Calculated properties

According to HSE06 (relaxed in HSE06), O-site vacancy in a low-density amorphous InGaZnO$_{4}$ model (5.53 g/cm³) (168-atom sample no. 2, Fermi level at the conduction band minimum, against ½O2) (remark: a learned potential made the glass; not checked against measurements) has a formation energy of the most stable site plus percolation barrier for migration, charge +2 of 4.17 eV.